[PBEsol] LaPt2B2C in #139: out-of-plane (c-axis) ρλ product = 10.72 10⁻¹⁶ Ω m²
[r2SCAN] Nb3Ru2Al in #123: out-of-plane (c-axis) ρλ product = 34.26 10⁻¹⁶ Ω m²